Crystal & Symmetry & Case & Theory & Heat of solution of Nb [eV] & Heat of solution of Nb at saturation [eV] & Change of volume by one atom of Nb [Å³] \\
\hline
Hf4N3 & R3m & dilute Nb solute & r2SCAN meta-GGA & 0.00 & 0.00 & -2.3 \\